DFT results

Calculations on SrLaAlO4 in I4mm with Boltzmann equation in r²SCAN yield a share of the lattice thermal conductivity that is tunnelling between modes in r2SCAN at 300 K of 4.00 %, a ratio of the best direction's lattice thermal conductivity to the worst's at 300 K by the Boltzmann equation in r2SCAN of 1.23, a lattice thermal conductivity in its worst direction at 300 K by the Boltzmann equation in r2SCAN of 8.19 W/(m K), a mean width of the phonons, as a share of their frequency, in r2SCAN at 300 K of 2.2 % and a mean lattice thermal conductivity at 300 K by the Boltzmann equation in r2SCAN of 9.44 W/(m K). When SrLaAlO4 (I4/mmm) is measured, the thermal conductivity is 6.1 W/(m K) (single crystal, Yb-doped laser crystal).